{"compound": "reaction Rh(CH3C(O)CHC(CH2)O)(acac)2* → Rh(acac)2* + CH3C(O)CHC(CH2)O* on Rh(111)", "system": "acac: acetylacetonate", "method": "harmonic transition-state theory on r2SCAN+rVV10//rev-vdW-DF2", "remark": "the same calculation in rev-vdW-DF2 missed its lab check on barriers; the slab's lower magnetic state isn't used", "lg(k_fwd/s⁻¹) at 200 °C": 3.1, "lg(k_fwd/s⁻¹) at 300 °C": 5.1, "lg(k_fwd/s⁻¹) at 400 °C": 6.5, "log10 of the reverse rate coefficient in s⁻¹ per surface site at 300 °C, for unit coverages of the reacting species": 0.7}
{"compound": "amorphous Al2O3 with 7.2 F/nm²", "system": "reaction Al* + 3 F* + CH4(g) → Al vacancy + AlF2(CH3)(g) + HF(g) at a top Al atom (originally bonded to 2 O and 2 F), surface unit cell of 1.11 nm²", "method": "rev-vdW-DF2//r2SCAN+rVV10", "remark": "r2SCAN+rVV10 missed its lab check on which materials etch; one patch of a glass that a learned potential made; the surface is metastable, as it has a lower form", "overall energy of reaction per atom etched [eV]": 4.43}
{"compound": "W in place of one Sc atom 4.8 Å below the Sc-terminated ScSi(010) surface", "system": "axes c < a < b", "method": "RPBE on rescaled rev-vdW-DF2 geometries", "remark": "the same calculation in rev-vdW-DF2 missed its lab check on pure metals; run without spin, though it may be magnetic", "reaction energy ΔE for host + W(s) → W-substituted host + Sc(s) [eV]": 1.99}
{"compound": "interstitial H in loosely packed, low-density amorphous InGaZnO4 (4.75 g/cm³)", "method": "DD-PBE0", "remark": "a learned potential made the glass; not checked against measurements; some of its traps are shallow in r2SCAN, and may ionise in a larger cell", "standard deviation of the (+1/-1) charge transition level over sites [eV]": 0.21, "standard deviation over sites of the transition level ε(+1/-1), including any exothermic hop at each charge [eV]": 0.20}
{"compound": "rutile TiO2 with 2 Al for Ti and 1 O vacancy in 8 formula units", "system": "lowest arrangement found, (100) film at -2% biaxial strain, space group P1, the ideal rutile cell's axes", "method": "PBEsol", "remark": "the same calculation in PBEsol on the r2SCAN+rVV10 structure missed its lab check", "optical relative permittivity parallel to a": 5.61, "high-frequency dielectric constant along b": 5.40, "electronic (ion-clamped) permittivity along c": 6.47}
{"compound": "Si2Cl6 on Ir(111) with one fcc-hollow O per four surface Ir atoms in a (2×2) arrangement", "system": "not dissociated, surface concentration 0.98E14 cm-2", "method": "r2SCAN+rVV10", "remark": "at best metastable, as a reacted form is lower in r2SCAN+rVV10", "d_min(Cl_ads-Ir_surf) [Å]": 2.71, "largest adsorption-induced change in Si-Cl bond length [Å]": 0.053, "largest adsorption-induced change in Si-Si bond length [Å]": 0.041}
{"compound": "bixbyite In2O3", "system": "substitutional nickel on the indium site, q = +1, In site (6 × O, 2.18 Å)", "method": "r2SCAN", "remark": "such values missed their lab check, which had only other elements", "mean initial-state In 3d binding energy shift of 6 atoms at 3.3 Å from the defect centre, relative to the pristine crystal [eV]": 0.38, "mean initial-state In 3d binding energy shift of 3 atoms at 3.8 Å from the defect centre, relative to the pristine crystal [eV]": 0.40}
{"compound": "N on O's site with added H near the interface of amorphous Al2O3 on amorphous InGaZnO4", "system": "2.5 Å into the amorphous InGaZnO4 from interface 1", "method": "r2SCAN", "remark": "one site in one model; includes a wider rearrangement of the stack; its depth differs with its charge; not checked against measurements", "binding energy of H relative to a free H atom (positive if bound), Fermi level at midgap of amorphous InGaZnO4 [eV]": 4.07}
{"compound": "reaction AlCpCl2* → AlCpCl* + Cl* on Al/Sc-terminated Al3Sc(111)", "method": "harmonic transition-state theory on RPBE//rev-vdW-DF2", "lg(k_fwd/s⁻¹) at 200 °C": 11.2, "lg(k_fwd/s⁻¹) at 300 °C": 11.4, "lg(k_fwd/s⁻¹) at 400 °C": 11.6, "log10 of the reverse rate coefficient in s⁻¹ per surface site at 300 °C, for unit coverages of the reacting species": 10.0, "reactive sticking coefficient at 300 °C (log10)": -1.0}
{"compound": "TaF(OH)5⁻ (aq)", "system": "singlet octahedral complex", "method": "B3LYP-D4/C-PCM with no outer waters", "highest normal-mode frequency (harmonic) [cm-1]": 3830}
{"compound": "hexagonal SrPdAs", "space_group": "P63/mmc", "system": "r2SCAN lattice parameters and atomic positions", "method": "HSE06 + Boltzmann transport with a constant relaxation time", "remark": "the same calculation in r2SCAN missed its lab check on Hall coefficients for a constant mean free path; so anisotropic that a polycrystal's value can lie far from the mean; numerically unsure, as it hardly conducts in one direction", "ordinary R_H (B ∥ a, B → 0, 295 K) [×10⁻¹⁰ m³/C]": 2.33, "295 K low-field ordinary Hall coefficient (B along c, electrons negative, holes positive) [×10⁻¹⁰ m³/C]": 4.20, "direction-averaged ordinary low-field Hall coefficient R_H at 295 K (negative for electrons) [×10⁻¹⁰ m³/C]": 2.95}
{"compound": "monoclinic HfO2", "system": "vacancy on the oxygen sublattice neighboring substitutional lanthanum on the hafnium site, 3-fold Hf-coordinated O site, mean distance 2.08 Å, total magnetic moment 1 μB for q = +2 and 0 μB for q = +1", "method": "HSE06", "remark": "the host itself traps this carrier about as well", "charge-state transition level (+1/+2) referenced to the VBM [eV]": 0.18, "charge-state transition level (+1/+2) under the CBM [eV]": 5.54}